Computed values

Formula  Method  Remark  Density [g/cm³]  Young's modulus [GPa]  Mean coordination of the cations  Mean bond length [Å]  Formation energy [eV/atom]
non-crystalline Zr0.81Ba0.19O1.81  r2SCAN+rVV10  a learned potential made the glass  5.360  108.824  6.549  2.283  -3.604